DFT results

According to DFT (PBEsol), NaHgInBr6 (space group No. 149) has an energy of formation of -0.99 eV/atom. According to DFT (PBEsol), Pt5Ag4 (space group No. 139) has a volume of 15.6 Å³/atom. At the r2SCAN+SOC level, TaZr3C2N2 (space group Cmmm) shows a density of states within about 0.2 eV of the Fermi level of 0.282 states/eV per atom. According to hybrid DFT (HSE06), Ti2CuPb (space group P4/mmm) has a lowest optical phonon at the zone centre (negative if imaginary) of 85.21 cm⁻¹.